{"formula": "Ru (elemental ruthenium)", "sg": "P63/mmc", "case": "Mn substituting for Ru at the I1 intrinsic stacking fault on (0001)", "xc": "r²SCAN", "remark": "this method missed its lab check", "Δγ per 1% of sites (dilute random solution estimate) [mJ/m²]": -9.5}